Calculated properties

We ran DFT (r2SCAN) on weberite cadmium pyroantimonate and found that its mean Bader charge (Cd) is 1.38 e, its mean Bader charge (Sb) is 3.13 e and its mean Bader charge (O) is -1.29 e.
We ran DFT (r2SCAN) on Na₂Ti₂Si₂O₉ in No. 60 and found that its mean Bader charge (Na) is 0.89 e, its mean Bader charge (Ti) is 2.36 e, its mean Bader charge (Si) is 3.33 e and its mean Bader charge (O) is -1.46 e.
When Ca₄MgSi₂N₆ in No. 70 is calculated with DFT (r2SCAN), the mean Bader charge (Ca) is 1.50 e, the mean Bader charge (Mg) is 1.68 e, the mean Bader charge (Si) is 3.10 e and the mean Bader charge (N) is -2.31 e.
When potassium manganese chromium sulfide (K₂MnCr₂S₆) in No. 12 is calculated with DFT (r2SCAN), the mean Bader charge (K) is 0.82 e, the mean Bader charge (Mn) is 1.38 e, the mean Bader charge (Cr) is 1.42 e and the mean Bader charge (S) is -0.98 e.
We ran DFT (r2SCAN) on the Hf-Ni-Ir compound Hf₄NiIr in No. 97 and found that its mean Bader charge (Hf) is 1.00 e, its mean Bader charge (Ni) is -1.49 e and its mean Bader charge (Ir) is -2.52 e.
When scandium titanium sulfide (ScTiS₃) in No. 12 is calculated with DFT (r2SCAN), the mean Bader charge (Sc) is 1.83 e, the mean Bader charge (Ti) is 1.76 e and the mean Bader charge (S) is -1.20 e.
When potassium strontium uranium selenide (K₃Sr₂USe₆) in No. 12 is calculated with r²SCAN+rVV10, the mean Bader charge (K) is 0.80 e, the mean Bader charge (Sr) is 1.50 e, the mean Bader charge (U) is 2.05 e and the mean Bader charge (Se) is -1.24 e.
We ran DFT (r2SCAN) on SrGa12O19 in P63mc and found that its mean Bader charge (Sr) is 1.67 e, its mean Bader charge (Ga) is 1.99 e and its mean Bader charge (O) is -1.34 e.
When CsRb2H3 in P-3m1 is calculated with r²SCAN+rVV10, the mean Bader charge (Cs) is 0.75 e, the mean Bader charge (Rb) is 0.77 e and the mean Bader charge (H) is -0.77 e.
We ran DFT (r2SCAN) on the Ca-Au-Zn compound CaAuZn₅ in No. 62 and found that its mean Bader charge (Ca) is 1.37 e, its mean Bader charge (Au) is -1.04 e and its mean Bader charge (Zn) is -0.07 e.
When Sc₃CBi in No. 221 is calculated with DFT (r2SCAN), the mean Bader charge (Sc) is 1.47 e, the mean Bader charge (C) is -2.42 e and the mean Bader charge (Bi) is -2.00 e.
We ran DFT (r2SCAN) on Y2Au2GeSi in P-6m2 and found that its mean Bader charge (Y) is 1.82 e, its mean Bader charge (Au) is -1.40 e, its mean Bader charge (Ge) is -0.53 e and its mean Bader charge (Si) is -0.32 e.
When the Ca-Mg-Zr compound CaMg₁₄Zr in No. 187 is calculated with DFT (r2SCAN), the mean Bader charge (Ca) is 1.14 e, the mean Bader charge (Mg) is 0.33 e and the mean Bader charge (Zr) is -5.71 e.
We ran r²SCAN+rVV10 on Y₅CTe₄ in No. 79 and found that its mean Bader charge (Y) is 1.67 e, its mean Bader charge (C) is -2.41 e and its mean Bader charge (Te) is -1.48 e.
We ran DFT (r2SCAN) on Sc12Co6Cu in Im-3 and found that its mean Bader charge (Co) is -1.87 e and its mean Bader charge (Cu) is -2.23 e.
We ran DFT (r2SCAN) on TlCaO2Br in P21/m and found that its mean Bader charge (Tl) is 1.47 e, its mean Bader charge (Ca) is 1.61 e, its mean Bader charge (Br) is -0.70 e and its mean Bader charge (O) is -1.19 e.